First-principles data

## Si–Si bond scission by OH⁻ in water for the silicon model cluster Si(SiH₃)(OH)₂–SiH₃, 1 extra explicit H2O, etchant concentration 1 mol/L, stepwise via adduct
B3LYP-D4/C-PCM results
remark: this method missed its lab check; with so few waters the barrier may be far off
Gibbs energy rise at 25 °C (between the two points that set ωB97M-V's barrier): 49.9 kJ/mol

## a-GaZnO (Ga:Zn = 2:1), O atom (neighbours Ga at 1.84 Å (which has 3 O), Zn at 1.86 Å (3 O), Zn at 1.93 Å (4 O); 2.34 Å from the defect) at an O vacancy (charge 0; the missing O was bonded to 2 Ga and 1 Zn; nearest metals Ga at 1.5 Å, Ga at 1.6 Å, Zn at 2.4 Å, Zn at 3.1 Å and Ga at 3.2 Å)
HSE06 on r²SCAN geometries results
remark: such values missed their lab check; a learned potential made the glass
quadrupole coupling C_Q of ¹⁷O: 4.50 MHz
field-gradient asymmetry η: 0.53

## zinc-blende ZnS(110) with one H₂S per top-layer Zn, one third dissociated to SH + H, O atom (in OH; bonded to H, and to S of the surface; accepting an H bond from S, donating an H bond to S) of reacted atomic O (turned into OH (with H from the slab, on S)), coverage 0.82 × 10¹⁴ cm⁻²
r²SCAN+rVV10 results
remark: the surface is metastable, as it has a lower form; other products may be lower
bond length O-H: 1.02 Å
bond length O-S (to the surface): 1.64 Å
hydrogen-bond length from H to its acceptor (accepted from S): 1.98 Å
hydrogen-bond length from H to its acceptor (donated to S): 1.98 Å
height above the adsorbate-free surface's top heavy atom: 0.3 Å

## bare Si0.5Ge0.5(100), with buckled dimers (p(2×2)), surface Ge atom (bonded to 3 Si, and to B of the adsorbate; 0.4 Å below the adsorbate-free surface's top heavy atom) beside reacted BCl3 (split into BCl2 (on Ge) and Cl (on Si)), coverage 0.82 per nm²
r²SCAN+rVV10 results
remark: one random arrangement of the alloy; other products may be lower
shortest bond length Ge-Si: 2.40 Å
longest bond length Ge-Si: 2.46 Å
bond length Ge-B (to the adsorbate): 2.05 Å

## SiO₂(101) (α-cristobalite, 4.9 single silanols/nm²), band of the C-C stretch of CH bonded to two C and Hf (mixed with the bend of CH bonded to two C and Hf; 2 modes per cell) at the reacting site after the step O-H* + HfCp(NMe2)3 → O-Hf(C5H5)(NMe2)2* + HNMe2, cell area 1.6 nm²
PBEsol results
remark: the product may have lower forms
mean length of the stretching bonds: 1.419 Å

## amorphous SiO2 on amorphous InGaZnO4 (model 2), Zn atom (bonded to 4 O at 1.93 to 2.15 Å; 3.7 Å from the defect's centre; 1.1 Å into the amorphous InGaZnO4 from the interface) at an O vacancy with added H (charge +3; 2.4 Å into the amorphous InGaZnO4 from the interface) in a stack
HSE06 ΔSCF results
remark: atoms' shifts narrowly missed their lab check; one small model of the interface; includes a wider rearrangement of the stack; an unsure alignment; atoms move off their sites; the passivant doesn't stay bonded at the defect
core-level Zn 2p binding-energy shift (relative to the mean line inside the amorphous InGaZnO4 without the defect): 0.53 eV

## aqueous conversion of [NiCl4(H2O)2]⁻ (octahedral, doublet) to [NiCl4]⁻ (tetrahedral, quartet), balanced with H2O(l)
LC-ωPBE-D3(BJ)/SMD//B3LYP-D4 with no outer waters results
remark: not checked against measurements
standard Gibbs energy change at 25 °C: -28.6 kJ/mol

## ordered Hf₀.₅Zr₀.₅O₂ in No. 7, Y–Y complex (Y_Hf–Y_Zr), polar orthorhombic phase, Hf and Zr in alternate (001) planes, charge -1, spin 1/2, about C1 symmetry, nucleus: Zr with 7 O at 1.98 to 2.26 Å, 3.09 Å from the atom with the most spin
DD-PBE0 on HSE06 geometries results
remark: this charge is never the stable one; the isotropic part is numerically unsure by about 3 MHz; the isotropic part lacks core polarization
isotropic ⁹¹Zr hyperfine coupling a: 2.51 MHz

## 3C-silicon carbide, B–P complex (B_C–P_Si), 3C polytype, charge +1, spin 1/2, about Cs symmetry, nucleus: Si with 3 C at 1.87 to 1.90 Å and 1 B at 2.01 Å, 2.01 Å from the atom with the most spin, mean of 2 alike
DD-PBE0 on HSE06 geometries results
remark: probably depends on the cell's size; the isotropic part lacks core polarization
isotropic ²⁹Si hyperfine coupling a: -4.53 MHz
axial ²⁹Si hyperfine coupling b (A∥ = a + 2b): -13.5 MHz

## GaAs (F-43m) with F on 6.25% of the As sites (1.4×10²¹ cm⁻³), periodic array of neutral dopants, at the undoped r2SCAN lattice, site symmetry mm2, no spin-orbit coupling
LAK on r²SCAN geometries results
remark: not checked against measurements; the host is distorted throughout the cell
energy of the conduction valley at L relative to the band edge (undoped host): 0.276 eV
change on doping in the energy of the conduction valley at L relative to the band edge: -0.009 eV

## the reaction Si2H6* + Cl* → SiH3SiH2* + HCl* on Si-terminated NbSi2(10-12) precovered with 9.1 Cl per nm², 1.53 nm² cell
r²SCAN+rVV10//rev-vdW-DF2 results
remark: the same calculation in rev-vdW-DF2 missed its lab check on clean surfaces' barriers; the layer has a lower arrangement that the search missed; the barrier may be too high, as the path starts above the reactants' lowest state; the surface itself rearranges; the layer rearranges into a higher form than its reference, and a lower one may exist; the search may have missed a lower arrangement of the layer; may include a further rebuilding of the surface; it binds differently on the clean surface
energy of the transition state less that on the clean surface, both relative to the gas: 2.06 eV

## palladium (Pd) in No. 225, substitutional V (Pd site) at the 1/2⟨110⟩ dislocation of edge character, b = 1/2⟨110⟩, line direction ⟨112⟩, slip plane (111), defect spacing of 9.5 Å along the line
PBEsol results
remark: the same calculation in r2SCAN missed its lab check in other metals
binding energy to the dislocation (positive if they attract): 0.08 eV

## gaseous GeMe3(OMe), name: methoxytrimethylgermane
binary-encounter-Bethe (BEB) theory on Hartree-Fock orbitals with an ωB97M-V threshold results
remark: this method missed its lab check
peak total electron-impact ionization cross section: 16.2 Å²

## α-AlF₃(112̄0) surface, reaction Al* + 3 F* + TMEDA(g) → Al vacancy + AlF3(TMEDA)(g) (TMEDA = tetramethylethylenediamine) at a top Al atom (originally bonded to 5 F), 1.39 nm² surface cell
ωB97M-V//r²SCAN+rVV10 results
remark: not checked against measurements
overall reaction energy per atom removed: 1.81 eV

## Ba/Mo co-doped tetragonal ZrO₂ (P42/nmc) with 3.12% Ba and 3.12% Mo on the cation sites, zero stress, one Zr₃₀BaMoO₆₄ special quasirandom structure (SQS)
r2SCAN results
remark: not checked against measurements
mean optical permittivity: 5.07

## hydroxylated monoclinic ZrO2(001), with 7.5 bridging OH per nm², band of the O-H stretch of weakly hydrogen-bonded OH bonded to two Zr (one mode per cell) at the reacting site after the step O-H* + MoO2Cl2 → O-MoO2Cl* + HCl, 1.1 nm² cell
r²SCAN+rVV10 results
remark: the product may have lower forms
mean length of the stretching bonds: 0.966 Å
Cartesian force constant between the bond's two atoms (along the bond): 46.9 eV/Å²
hydrogen-bond length from H to Cl: 2.44 Å

## intermetallic Cu₂Al₃ in No. 164, free-standing (101̄0) slab, 1.14 nm thick,, conduction along [12̄10] at 300 K, 10 layers of atoms, each face ending in aluminum
PBEsol on rescaled r²SCAN geometries results
remark: not checked against measurements
ballistic conductance per width (Fermi level shifted by -0.2 eV): 10.4 G₀/nm
ballistic conductance per width (Fermi level shifted by -0.1 eV): 9.79 G₀/nm
ballistic conductance per width (Fermi level shifted by +0.1 eV): 9.31 G₀/nm
ballistic conductance per width (Fermi level shifted by +0.2 eV): 10.5 G₀/nm

## SiHI₂ adsorbed on Ni-terminated δ-Ni₂Si(100) (axes b < a < c) precovered with 15.3 Si per nm², surface cell area 1.05 nm²
rev-vdW-DF2 results
remark: this method missed its lab check on clean surfaces; an adsorbed state may be short-lived
change in adsorption energy from the clean surface (positive if weaker): 1.49 eV

## ruthenium dioxide (RuO₂) in No. 136, rutile-type structure, uniaxial tension along [100], other stresses relaxed
r2SCAN results
remark: run without spin, though a magnetic state lies lower at the highest stress
distance between the Ru-O neighbours that the load stretches most (at 0% tensile strain): 1.934 Å
distance between the Ru-O neighbours that the load stretches most (at 1% tensile strain): 1.936 Å
distance between the Ru-O neighbours that the load stretches most (at 2.5% tensile strain): 1.939 Å
distance between the Ru-O neighbours that the load stretches most (at 5% tensile strain): 1.946 Å
distance between the Ru-O neighbours that the load stretches most (at 7.5% tensile strain): 1.955 Å
distance between the Ru-O neighbours that the load stretches most (at 10% tensile strain): 1.967 Å

## Al(iPr-amd)(C2H5)2 adsorbed on Al/Cu-terminated θ-CuAl2(101), iPr-amd: N,N'-diisopropylacetamidinate
detailed balance with unit sticking on optB88-vdW//rev-vdW-DF2 results
remark: the same calculation in rev-vdW-DF2 missed its lab check on binding energies
log10 of the desorption rate constant in s⁻¹ (200 °C): 8.1
log10 of the desorption rate constant in s⁻¹ (300 °C): 10.3
log10 of the desorption rate constant in s⁻¹ (400 °C): 11.7

## IGZO (InGaZnO₄) in No. 10, W–O complex (W_In–Oᵢ), cations ordered, In site, first shell of 6 O with mean distance 2.19 Å, m_tot = 1 μB at q = +2 and 0 μB at q = +1, metastable (not lowest-energy) state at q = +2
HSE06 results
remark: one charge is never the lowest (negative U); such values missed their lab check
effective phonon energy (charge +2, along the +2/+1 configuration coordinate): 17 meV
relaxation energy (charge +1, from the geometry of charge +2): 1.71 eV
Huang Rhys factor (charge +1, from the geometry of charge +2): 67
effective phonon energy (charge +1, along the +2/+1 configuration coordinate): 23 meV
emission width at 0 K (electron capture at charge +2): 0.49 eV

## a-InGaO (In:Ga = 1:1), O atom (bonded to 2 In and 1 Ga; 2.98 Å from the defect) at an O vacancy (charge +2; the missing O was bonded to 1 In and 2 Ga; nearest metals Ga at 2.1 Å, In at 2.3 Å, Ga at 2.4 Å, Ga at 3.0 Å and In at 3.5 Å)
HSE06 on r²SCAN geometries results
remark: such values missed their lab check; a learned potential made the glass
quadrupole coupling C_Q of ¹⁷O: 5.78 MHz

## amorphous Hf2Si2O5N2, reaction Hf-O + H2 → Hf-H + H-O of one molecule with one Hf-O bond, at one 2.21 Å bond picked for a low transition state, with the attacked Hf bonded to 6 O, and the leaving O to 3 Hf at angles of 99° and 137° to the bond
rev-vdW-DF2 on r²SCAN+rVV10 geometries results
remark: not checked against measurements; a learned potential made the glass; the search is unsure in glasses with a metal
energy of the molecule beside the bond before it reacts (relative to the free gas and the empty glass): -0.16 eV

## subsurface interstitial B under the Si/Ti-terminated C54-TiSi2(131) surface, axes a < b < c, 1.4 B atoms/nm², most stable site up to 2.15 Å deep
rev-vdW-DF2 results
vibrational frequency of B in the fixed host (lowest of three modes): 394 cm⁻¹
vibrational frequency of B in the fixed host (middle of three modes): 494 cm⁻¹
vibrational frequency of B in the fixed host (highest of three modes): 504 cm⁻¹

## reaction Hf(N(CH3)2)2CpN* → Hf(N(CH3)2)CpN* + N(CH3)2* on Hf/N-terminated HfN(100)
harmonic transition-state theory on RPBE//rev-vdW-DF2 results
log10 of the forward rate constant in s⁻¹ (200 °C): 7.8
log10 of the forward rate constant in s⁻¹ (300 °C): 8.7
log10 of the forward rate constant in s⁻¹ (400 °C): 9.4
log10 of the backward rate constant in s⁻¹ (300 °C, per site at unit coverages): 0.6

## O vacancy near the interface of a ZrO₂ and SiO₂ bilayer on Si(001), ZrO₂ outermost, 1.8 Å into the amorphous ZrO2 from interface 3, the second interface of SiO2 with ZrO2, at a site bonded to 3 Zr, Fermi level at the VBM of Si, against O2 molecules
r2SCAN results
remark: one site in one model; a lower structure may be missing; not checked against measurements
formation energy (charge +2): 4.98 eV

## EtSH adsorbed on amorphous Ta2O5 with 4.7 OH per nm², adsorbed without dissociation, 0.79/nm²
rev-vdW-DF2//r²SCAN+rVV10 results
remark: not checked against measurements; one small patch, and a learned potential made the glass; the surface is metastable, as it has a lower form
adsorption energy (negative if bound): -0.79 eV

## aqueous [Au(C2H4NO2)2]⁺, square planar, singlet, ligand bound by 2 amine N and 2 carboxyl O; ligand, in any protonation state: glycinate
ωB97M-V/SMD//B3LYP-D4 with no outer waters results
HOMO energy: -10.879 eV
LUMO energy (may be a diffuse state): -1.447 eV
continuum solvation energy: -393.2 kJ/mol
dipole moment (about the center of mass): 0.01 D

## gaseous CuC14F21H12O8P2 in the saturated vapor over solid Cu2(C6H6F9O3P)4(O2CCF3)2 (C6H6F9O3P has SMILES FC(F)(F)COP(OCC(F)(F)F)OCC(F)(F)F), molecular solid, space group P21/c, 2 f.u. per primitive cell, ordered approximation to the disordered crystal
rev-vdW-DF2 results
remark: this method missed its lab check on differences between like compounds; melting and decomposition are ignored; this method overstates metal-organics' vapor pressures, on average over tenfold; a very soft mode may overstate the entropy and pressure; this functional's sublimation energies depend on the pseudopotentials
mole fraction (at the temperature where the vapor pressure is 1 Torr): 0.90

## amorphous Si2N2O with 1.7 NH2, 3.4 OH and 3.4 NH per nm², B atom (bonded to 3 Cl, and to O of the surface) of intact adsorbed BCl3, coverage 0.85 per nm²
PBEsol ΔSCF on r²SCAN+rVV10 geometries results
remark: not checked against measurements; one small patch, and a learned potential made the glass; the surface is metastable, as it has a lower form; a bond of the surface opens
core-level B 1s binding-energy shift (relative to B bonded to 3 Cl in gaseous BCl3): -2.81 eV

## zinc- and hafnium-codoped wurtzite Al₀.₇₅Sc₀.₂₅N, with 2.08% and 2.08% of cation sites occupied, respectively, no applied stress, one quasirandom Al₃₄Sc₁₂HfZnN₄₈ supercell, single-domain homogeneous reversal by way of the h-BN-type structure
HSE06 on r²SCAN+rVV10 geometries results
remark: not checked against measurements
switching barrier: 111.5 meV per formula unit

## amorphous In-Ga-Zn oxide (In:Ga:Zn = 2:1:1), O atom (bonded to 2 In, 1 Ga and 1 Zn; 2.78 Å from the defect) at an O vacancy with one H 3.7 Å away (charge -1; as H on metal; the missing O was bonded to 1 In, 1 Ga and 1 Zn; the metals nearest to the vacant site are In at 2.2 Å, In at 2.6 Å, Ga at 3.3 Å, Zn at 3.6 Å and Ga at 3.8 Å)
HSE06 on r²SCAN geometries results
remark: such values missed their lab check; a learned potential made the glass; it may ionize in a larger cell; metals trap two of the electrons, and in HSE06 such forms are almost never as stable as charge +1; includes a lasting rearrangement of the glass
quadrupole coupling C_Q of ¹⁷O: 3.45 MHz